Q: What does r2SCAN-D4/SMD//B3LYP-D4 give for the aqueous cleavage of the Si-O bond of SiH-O at a corner of the cage Si4O6, whose other corners bear H (a cluster model of hydrogen silsesquioxane) by H3PO4 (1 M etchant, 3 more waters treated explicitly, associative channel) (remark: this method missed its lab check; the change with temperature is unreliable)?
A: The log10 of the Eyring rate per bond in s⁻¹ (80 °C, 1 mol/L of etchant) is 6.1 and the log10 of the Eyring rate per bond in s⁻¹ (160 °C, 1 mol/L of etchant) is 5.4.